First-principles data

tetragonal ordered In0.5Al0.5Si (P4/mmm) by PBEsol -> Debye temperature from elastic constants 179.0 K
monoclinic lanthanum indium oxide LaInO3 (P2_1/m) by r2SCAN -> Debye temperature from elastic constants 345.5 K
orthorhombic Ti-Al-Mo-Ni compound Ti5AlMo3Ni3 (Cmm2) by MACE-MPA-0 (machine-learned potential) -> Debye temperature from elastic constants 350.6 K
monoclinic magnesium zinc mercury oxide Mg4ZnHgO6 (C2/m) by PBEsol -> Debye temperature from elastic constants 513.6 K
orthorhombic indium aluminum phosphide InAl5P6 (C222) by PET-OMat-S+D3(BJ) (machine-learned potential) -> Debye temperature from elastic constants 470.6 K
orthorhombic HfVCN (Pmn2_1) by PBEsol -> Debye temperature from elastic constants 492.9 K
orthorhombic Rh-Cd-Sn compound Rh2CdSn3 (Fmmm) by PBEsol -> Debye temperature from elastic constants 245.1 K
hexagonal Hf-Au-Al compound HfAuAl (P-62m) by PET-OMat-S (machine-learned potential) -> Debye temperature from elastic constants 279.5 K
AlAsO4 (I41md) by PET-OMat-S+D3(BJ) (machine-learned potential) -> Debye temperature from elastic constants 733.7 K
rhombohedral Ir-Au-Cu compound IrAuCu2 (R3m) by PBEsol -> Debye temperature from elastic constants 298.9 K
monoclinic Ta2V2CN3 (Pm) by PBEsol -> Debye temperature from elastic constants 688.7 K
orthorhombic Y2GeSi2 (Immm) by HSE06 -> Debye temperature from elastic constants 413.7 K
IrNiCu (I4mm) by HSE06 -> Debye temperature from elastic constants 356.0 K
trigonal BaSr2TiSn2O9 (P3m1) by SevenNet-l3i5 (machine-learned potential) -> Debye temperature from elastic constants 528.2 K
tetragonal Al2CO (P-4m2) by PET-OMat-S (machine-learned potential) -> Debye temperature from elastic constants 855.9 K
monoclinic AgCoSeS (Cm) by MACE-MPA-0+D3(BJ) (machine-learned potential) -> Debye temperature from elastic constants 204.2 K